Calculated properties

tetragonal TiWGe (P4/nmm) | r²SCAN+SOC | DOS near E_F (about ±0.2 eV): 0.649 states/eV per atom
tetragonal CdSiN2 (I-42d), (001) biaxial strain, ε = -1.2% | DD-RSH-CAM | calculated minimum direct band gap: 4.210 eV
Hf2N2S (P-3m1), at 6 GPa | HSEsol | calculated band gap: 1.65 eV
trigonal MgYCuP2 (P3m1) | HSEsol | calculated minimum direct band gap: 1.899 eV
tetragonal CaRuZn2 (P4/mmm) | hybrid DFT (HSE06) (remark: without LO-TO splitting) | top zone-centre optical mode: 242 1/cm
AgAuIn2 (P-3m1) | hybrid DFT (HSE06) | calculated band gap: 0.00 eV
rhombohedral Ba3P2O8 (R-3m), +2.25% [1-100]/[11-20] shear strain | DFT (r2SCAN) | calculated minimum direct band gap: 5.955 eV
Hg2Sn2As3Sb (C2) | DFT (LDA) | DOS near E_F (about ±0.2 eV): 0.062 states/eV per atom